Calculated properties

[ωB97M-V/SMD//B3LYP-D4 with no outer waters] [Co(C2H7NO)2(H2O)2]³⁺ in aqueous solution, octahedral, singlet, ligand bound by 2 alcohol OH and 2 amine N, protonated at coordinated alcohol O ×2; ligand, in any protonation state: ethanolamine: IAO net charge q(Co) = 1.39 e, mean intrinsic atomic orbital charge per ethanolamine ligand = 0.60 e, mean IAO charge of the aqua ligands = 0.21 e, max q_IAO(H) = 0.457 e
[rev-vdW-DF2//r²SCAN+rVV10] GaEt3 adsorbed on Ge(100)-(2×1), with one OH and one H on each dimer, and every OH on the same side of the row, undissociated, 0.78 molecules/nm² (remark: not checked against measurements; at best metastable, as a reacted form is lower in r2SCAN+rVV10): adsorption energy E_ads (negative = exothermic) = -1.03 eV